| formula | space group | case | functional | average nearest-neighbor distance ⟨dNN⟩ [Å] | vertical distance between the film's topmost and bottommost nuclei [Å] | minimum distance between any two atoms [Å] |
|---|---|---|---|---|---|---|
| NbW (010) surface | Cmme, no. 67 | 6.9 Å slab | GGA-PBE | 2.755 | 4.617 | 2.707 |
| Mg3ZnS4 | P-6m2 | (11-20) surface, 6.3 Å film | GGA-PBEsol | 2.378 | 4.498 | 2.263 |